First-principles data

| formula | symmetry | method | result |
|---|---|---|---|
| K4LaNp3S8 | R-3m | r2SCAN+rVV10 | width of the fully spin-polarized energy window below the VBM 2.17 eV; E_CBM(opposite spin) − E_CBM 0.41 eV |
| W4Cr3 | P6/mmm | r2SCAN | average QTAIM charge of W -0.08 e; average QTAIM charge of Cr 0.11 e |
| Mg2CrI6 | C2/m | r2SCAN+U+rVV10 | net magnetic moment μ 0.0 μB per atom |
| C2H12O4S | P2_1/c, No. 14 | r2SCAN+rVV10 | energy offset between the first and second valence bands 0.00 eV |